Computed values

At the r²SCAN+SOC level, Cr3IrN (Pm-3m) shows a net spin moment of 0.5 μ_B/atom.
At the EV93 level, Cr2AgCu (P4/mmm) shows a net spin moment of 0.0 μ_B/atom.
According to DFT-r2SCAN, MnCu4Al5 (P4/mmm) (-1.5% biaxial strain in the (100) plane) has a net spin moment of 0.2 μ_B/atom.
At the DFT-r2SCAN level, Zn2CrO4 (C2/c) shows a net spin moment of 0.3 μ_B/atom.